First-principles data

crystal & method & d(C_ads–N_surf), shortest [Å] & d(C_ads–Ti_surf), shortest [Å] & d(O_ads–Ti_surf), shortest [Å] & d(C–H) in the adsorbate [Å] & d(C–O) in the adsorbate [Å] \\
\hline
HCO adsorbed on the N/Ti-terminated TiN(100) surface & rev-vdW-DF2 & 1.38 & 2.54 & 2.06 & 1.11 & 1.29 \\